{"formula": "TeZn", "sg": "F4̄3m, No. 216", "case": "-3% biaxial (110) strain at constant perpendicular cell length", "xc": "PW91", "calculated lowest direct bandgap [eV]": 1.219, "experiment": "unstrained TeZn (cubic, F-43m): band gap = 2.26 eV (300 K)"}